First-principles data

We ran r2SCAN on tetragonal BaIn$_2$Ir$_4$Sn$_4$ [I-42m] (remark: doubtful: the gap is so narrow that the bands may be inverted) and found that its m$_e$* is 0.64 m_0.
When the (11-20) facet of trigonal RbCrSe$_2$ [P-3m1] (3.8 Å film) is calculated with PBEsol, the magnetization M is 0.75 μ_B/atom.
We ran HSE12+SOC on ZrAl8B18 [R-3m] (far pair) (remark: doubtful: it includes the strain energy of another functional's geometry) and found that its E$_{int}$ of the pair (< 0 for attraction) is -0.072 eV.
We ran r2SCAN on Ni substituting for Cu (site 2 of 2) in Cu3Al [Pmmn] (1 in 24) and found that its substitution energy E$_{sub}$ is -0.33 eV.
We ran r2SCAN on trigonal GaAl$_5$As$_4$Sb$_2$ [P3m1] and found that its calculated largest gap near E$_F$ is 0.256 eV and its calculated HOMO-LUMO energy gap ΔE$_{HL}$ is 0.256 eV.
We ran LDA on neutral interstitial B (B$_{i}$) in tetragonal Ti$_5$Si$_3$ [I4/mcm] (32-atom cell) and found that its N(E) within ~0.4 eV of E$_F$ is 0.992 states/eV per atom.
When the (110) facet of tetragonal BeCdO$_2$ [I-42d] (9.8 Å film) is calculated with HSE06, the calculated minimum direct band gap is 3.300 eV.
We ran PBEsol+DMFT on FePd7 [Fm-3m] and found that its maximum long-time d-shell magnetic moment in the paramagnetic phase is 3.172 μB and its largest equal-time local magnetic moment of any d shell is 3.259 μB.
When rhombohedral RuNi$_2$Cu [R3m] is calculated with PET-OMat-S (machine-learned potential), the heat of formation is 0.14 eV atom⁻¹.
We ran r2SCAN on Ge at the Ga position (GeGa) (site 1 of 2) in monoclinic InGaAlP$_3$ [Pm] (1 in 4) (remark: doubtful) and found that its total spin moment m$_s$ of the cell is 0.333 μB and its highest spin magnetic moment among all atomic sites is 0.057 μB.
We ran r2SCAN+D3(BJ) on Zr at the Hf position (ZrHf) (next to 2 Se and 4 Te) in triclinic Hf$_4$SSe$_4$Te$_3$ [P1] (1 in 8) and found that its a is 3.810 Å, its cell parameter along the b axis is 6.598 Å, its unit-cell parameter c is 13.45 Å, its avg. dopant–NN distance (6 neighbors) is 2.813 Å and its relative change in volume per atom is 0.021 %.
We ran PBEsol on the (100) facet of orthorhombic SnGeTe$_2$ [Fdd2] (19.4 Å film) and found that its electron affinity χ is 4.28 eV.